[AM05] Mn4CoPtNi4 (P4/m) (remark: not the ground state): D(E) averaged from about 0.2 eV below to about 0.2 eV above EF = 1.048 states/eV per atom, spin polarization ratio near the Fermi energy = 33.06 %, largest on-site spin moment = 3.024 μB
[LDA (VWN)] Nb2MoRu4Ag (P4/mmm), -3% (001) biaxial strain, out-of-plane dimension fixed: D(E) averaged from about 0.2 eV below to about 0.2 eV above EF = 0.759 states/eV per atom
[DFT (PBEsol)] Ti4RuCo4Ni (P4/mmm), +0.75% biaxial strain in the (001) plane: D(E) averaged from about 0.2 eV below to about 0.2 eV above EF = 0.962 states/eV per atom, E_strain = 1.413 meV atom⁻¹, mean biaxial stress (tension positive) = 3.003 GPa
[MS2] Sc6O (P-31m): D(E) averaged from about 0.2 eV below to about 0.2 eV above EF = 1.449 states/eV per atom
[SCAN+rVV10] ZrTaRu2 (P4/mmm), +1.2% uniaxial strain along [100]: D(E) averaged from about 0.2 eV below to about 0.2 eV above EF = 0.829 states/eV per atom, average Fermi velocity = 3.371 10⁵ m/s, E_strain = 4.134 meV atom⁻¹, σ (uniaxial, tension positive) = 3.437 GPa
[DFT (r2SCAN)] TiW2Al5 (P4/mmm), +0.5% uniaxial strain along [110]: D(E) averaged from about 0.2 eV below to about 0.2 eV above EF = 0.548 states/eV per atom, E_strain = 0.283 meV atom⁻¹, σ (uniaxial, tension positive) = 1.327 GPa
[DFT (PBEsol)] Zr4CoNiGe2Si2 (Cm): D(E) averaged from about 0.2 eV below to about 0.2 eV above EF = 0.580 states/eV per atom
[GFN1-xTB (tight binding)] TiPt2S2Se4 (P3m1) (remark: doubtful: it relaxed to a cell whose proportions differ from the given one's by over 8%): D(E) averaged from about 0.2 eV below to about 0.2 eV above EF = 1.181 states/eV per atom
[DFT (r2SCAN)] LiO8 (Cm): D(E) averaged from about 0.2 eV below to about 0.2 eV above EF = 0.273 states/eV per atom
[vdW-DF3-opt1] Sr2BaNbO6 (C2/m): D(E) averaged from about 0.2 eV below to about 0.2 eV above EF = 1.008 states/eV per atom
[r2SCAN-L] V2Au3 (I4/mmm), using the Nb2Au3 cell parameters: D(E) averaged from about 0.2 eV below to about 0.2 eV above EF = 1.161 states/eV per atom
[DFT-LDA] TaV2 Laves phase (Fd-3m): D(E) averaged from about 0.2 eV below to about 0.2 eV above EF = 1.483 states/eV per atom